We ran r²SCAN on SrCeO3 in P3m1 (-1% biaxial strain in the (0001) plane) and found that its hole mass (harmonic mean over directions) is 3.268 m_e, its energy relative to the unstrained cell is 2.374 meV/atom and its mean in-plane stress, positive in tension is -2.518 GPa. We ran LDA on BaCaSn2O6 in P4/mmm (-1.6% biaxial strain in the (001) plane) and found that its lattice constant a is 3.974 Å, its lattice constant c is 8.142 Å, its density is 6.595 g/cm³, its mean distance to the nearest neighbour is 2.159 Å, its shortest distance from O to its first shell of neighbours is 1.988 Å and its longest distance from O to its first shell of neighbours is 2.073 Å.